Calculated properties

r²SCAN gives F2 O4 P1 Sb1 (space group P4/n) a density of 3.22 g/cm³, an energy above competing phases of -22 meV/atom and a cohesive energy of 4.53 eV/atom.
r²SCAN gives Al1 Cs1 F4 (space group P-62m) a density of 4.07 g/cm³, an energy above competing phases of -15 meV/atom and a cohesive energy of 4.95 eV/atom.
r2SCAN+rVV10 predicts that Al1 Li1 Si1 (space group F-43m) has a density of 2.00 g/cm³, an energy above competing phases of -108 meV/atom and a cohesive energy of 3.64 eV/atom.
r2SCAN+rVV10 predicts that Cu1 S2 Sc1 (space group P2/m) has a density of 4.00 g/cm³, an energy above competing phases of -26 meV/atom and a cohesive energy of 5.13 eV/atom.
r²SCAN gives Al8 Cu4 La1 (space group I4/mmm) a density of 5.02 g/cm³, an energy above competing phases of 10 meV/atom, a cohesive energy of 4.04 eV/atom and a states at Fermi level of 0.24 per eV per atom.
r2SCAN+rVV10 gives I6 Pt1 Tl2 (space group P21/c) a density of 7.00 g/cm³, an energy above competing phases of -40 meV/atom and a cohesive energy of 2.63 eV/atom.
r2SCAN+rVV10 predicts that Ge-I has a density of 5.34 g/cm³, an energy above competing phases of 0 meV/atom and a cohesive energy of 4.06 eV/atom. Experimentally, it has a density of 5.32 g/cm³ (α) and a cohesive energy of 3.9 eV per atom (approximate value).
r²SCAN gives F6 Pt1 Zn1 (space group R-3) a density of 6.32 g/cm³, an energy above competing phases of -85 meV/atom and a cohesive energy of 3.51 eV/atom. Measurements on it find a density of 6.31 g/cm³ (LiSbF6 type, powder).
r2SCAN+rVV10 predicts that Li3BN2 (space group P42/mnm) has a density of 1.80 g/cm³, an energy above competing phases of -201 meV/atom and a cohesive energy of 4.44 eV/atom. Experiment gives Li3BN2 (α, tetragonal, P42212) a density of 1.747 g/cm³ (calculated from X-ray cell).
r²SCAN predicts that scheelite-type AgReO4 has a density of 7.12 g/cm³, an energy above competing phases of -147 meV/atom and a cohesive energy of 4.99 eV/atom. In the lab, AgReO4 (I41/a) shows a density of 6.96 g/cm³.
r2SCAN+D4 gives Cl2 Mo2 O5 (space group C2/m) a density of 3.49 g/cm³ and an energy above competing phases of 9 meV/atom.
r2SCAN+rVV10 gives K1 Lu1 S2 (space group R-3m) a density of 4.76 g/cm³, an energy above competing phases of -195 meV/atom and a cohesive energy of 5.07 eV/atom.